[r²SCAN] MnPdGa4 (space group F222): enthalpy of formation = -0.25 eV/atom
[r²SCAN] Au-Ga compound AuGa (space group Pm-3m, No. 221): ρ = 12.68 g/cm3, cohesive energy = 3.12 eV/atom, total DOS at the Fermi energy = 0.42 per eV per atom
[r²SCAN] SrFe2O4 (space group Cm): enthalpy of formation = -2.14 eV/atom
[r²SCAN] PdCu4 (space group I4/m): net spin moment = 0.00 μ_B/atom
[HSE06] Na7NbSiSe8 (space group P1, No. 1): net spin moment = 0.00 μ_B/atom
[r2SCAN+rVV10] Pd2SeSCl2 (space group Cm, No. 8): mean atomic volume = 21.7 Å^3/atom
[PBEsol] Mg-Ni-Al compound Mg3Ni4Al8 (space group Fm-3m, No. 225): ρ = 4.03 g/cm3, total DOS at the Fermi energy = 0.29 per eV per atom
[r2SCAN+U] potassium manganese ruthenium oxide (K2MnRuO4) (space group P2/m, No. 10) (remark: the magnetic order is undecided): net spin moment = 0.00 μ_B/atom
[PBE] CeAsTe (space group Pnma, No. 62): enthalpy of formation = -1.16 eV/atom
[r2SCAN+U] manganese iron molybdenum oxide (Mn2FeMoO6) (space group P1, No. 1): calculated smallest valence-to-conduction band separation at the same k-point = 0.86 eV
[r2SCAN+U] Sm2MnFeO6 (space group P21/c): ρ = 7.20 g/cm3, energy relative to the most stable decomposition products = 18 meV per atom
[r²SCAN] LaHSe (space group P6_3/mmc, No. 194): enthalpy of formation = -1.76 eV/atom
[r2SCAN+U] LTO La2NiO4: ρ = 6.96 g/cm3, energy relative to the most stable decomposition products = 10 meV per atom; vs experiment: La2NiO4 (Fmmm): density = 7.02 g/cm³ (powder, 298 K, from literature cell parameters, X-ray density)
[PBE] Hf2WO7 (space group P-3): calculated band-gap energy = 4.06 eV
[r²SCAN] radium zinc tungsten oxide (Ra2ZnWO6) (space group R-3m, No. 166): enthalpy of formation = -2.61 eV/atom
[r²SCAN] Cs-Ag compound CsAg (space group Pm-3m, No. 221): mean atomic volume = 43.6 Å^3/atom